Simulation summary

Within rev-vdW-DF2, Cp–SiI bond breaking, cyclo[CH(SiI)CHCHCHCH]* → (Cp)* + SiI*, on Mo/Si-terminated tetragonal MoSi2 (110) (remark: the saddle has no imaginary mode on a rigid slab; the barrier may be too low, as DFT didn't follow the whole path; a much lower path may exist) is found to have a Si-C separation at the saddle point for the dissociating bond of 2.81 Å, a net Bader charge on the adsorbate in the activated complex of -0.55 e and a ΔE_ZPE‡ for the forward reaction of -0.01 eV.